DFT results

1. Al1 Mn1 in P4/mmm, Ga dopant on an Al site, doped with 10% gallium: r2SCAN meta-GGA density of states within about 0.4 eV of the Fermi level 0.480 states/eV per atom, spin polarisation near the Fermi level -41.61 %, net spin moment of the cell 25.39 μB, largest spin moment on one atom 2.602 μB
2. Hg2SeTe in I-42d, (110) surface, 6.7 Å film: HSEsol electron affinity 4.25 eV
3. half-Heusler TmPtSb: r2SCAN meta-GGA magnetic moment 0.59 μB/atom
4. SC16 GaAs in Pa$\bar{3}$, Pt dopant on a Ga site, 1 in every 32 substituted: r2SCAN meta-GGA lattice constant a 6.956 Å, mean distance from the doped site to its 4 nearest neighbours 2.451 Å, change in volume per atom -0.266 %
5. As3 Bi1 Nb4 Sc4 in Amm2: SevenNet-l3i5 (machine-learned potential) formation energy -0.70 eV/atom
6. Al1 In3 P4(11$\bar{2}$0) surface in R$\bar{3}$m, thickness t = 3.8 Å: DFT (PBEsol) work function 4.66 eV
7. ZrSi3O8 in Cmmm, neutral O vacancy (next to 3 Si), 24-atom cell, from the pure elements: SCAN+rVV10 (remark: doubtful: it includes the strain energy of another functional's geometry) formation energy 6.64 eV
8. As1 Ba2 Ge1 Pd6 in R$\bar{3}$m: optPBE-vdW density of states within about 0.2 eV of the Fermi level 0.421 states/eV per atom
9. Cl6 Fr2 Ni1 in Fm$\bar{3}$m: HSE06 hybrid DFT calculated widest gap near the Fermi level 2.044 eV, calculated gap between filled and empty levels 2.044 eV
10. Al2 Co3 Ir2 Pt1 in Pmmm: PBEsol+DMFT largest lasting moment of a d shell in the paramagnet 0.619 μB, largest instantaneous moment of a d shell 1.566 μB, mass enhancement of the quasiparticles 1.648
11. Ge1 Pt2 Si1 Ti2 in R3m, neutral Ge monovacancy (site 2 of 2), 48-site supercell: vdW-DF-cx (remark: doubtful) net spin moment of the cell 0.204 μB, largest spin moment on one atom 0.042 μB
12. Ba7 O1 Sb4 in C2/m: SevenNet-l3i5 (machine-learned potential) shear modulus (Hill average) 7.57 GPa, Young's modulus (Hill average) 19.87 GPa, Poisson's ratio (Hill average) 0.312, longitudinal speed of sound in a polycrystal 2.468 km/s, transverse speed of sound in a polycrystal 1.291 km/s, elastic Debye temperature 121.2 K
13. As1 H2 K2 P1 in P1: DFT (PBEsol) mean distance from As to its nearest neighbour 1.569 Å
14. Pb5 S3 Se2(110) surface in C2/m, thickness t = 8.0 Å: r2SCAN+SOC calculated band gap 0.93 eV
15. Ni1 Pt3 Rh1 in Cm: PBEsol+DMFT largest lasting moment of a d shell in the paramagnet 0.383 μB, largest instantaneous moment of a d shell 1.291 μB, mass enhancement of the quasiparticles 1.426
16. Se3 Sr1 Zr1(010) surface in Pnma, thickness t = 7.9 Å: r2SCAN+D3(BJ) electron affinity 3.90 eV